AuAlSe2 (Pccm) / vdW-DF3-opt1 / conduction-band effective mass 0.44 m₀
monoclinic Cd$_{2}$Zn$_{2}$Se$_{3}$Te (Cm, No. 8) / optPBE-vdW / conduction-band effective mass 0.07 m₀
monoclinic Pb$_{4}$Cd$_{2}$S$_{3}$Se$_{3}$ (C2/m, No. 12) / mTASK / conduction-band effective mass 0.24 m₀
KCuS (P-6m2) / WC / conduction-band effective mass 0.13 m₀
rhombohedral HfNF (R-3m, No. 166) / HSE / conduction-band effective mass 0.88 m₀
rhombohedral Ac$_{2}$SH$_{4}$ (R-3m, No. 166) / LDA / conduction-band effective mass 0.56 m₀
Fr6O2IBr (P-6m2) / r2SCAN+D3(BJ)-ATM / conduction-band effective mass 0.28 m₀
rhombohedral YAgSSe (R-3m, No. 166) / optB88-vdW / conduction-band effective mass 0.30 m₀
trigonal CsScCdCl$_{6}$ (P312, No. 149) / r²SCAN (remark: doubtful) / conduction-band effective mass 2.11 m₀
hexagonal Al$_{3}$NP$_{2}$ (P6$_{3}$mc, No. 186) / r²SCAN / conduction-band effective mass 0.21 m₀
trigonal AuAgCl$_{6}$ (P312, No. 149) / r2SCAN+SOC (remark: doubtful: the gap is so narrow that the bands may be inverted) / conduction-band effective mass 1.08 m₀
AgMgCuSe2 (P2/c) / r²SCAN / conduction-band effective mass 0.35 m₀